Simulation summary

[DFT-r2SCAN] aluminum interstitial in amorphous SiO₂, EF halfway between the valence and conduction band edges (remark: not checked against measurements; a learned potential made the glass): most stable charge state = 1 e
[PBEsol on r2SCAN geometries] scandium interstitial in amorphous Si₃N₄, EF halfway between the valence and conduction band edges (remark: not checked against measurements; a learned potential made the glass; the guest binds to a flaw of the glass in some cells): most stable charge state = 1 e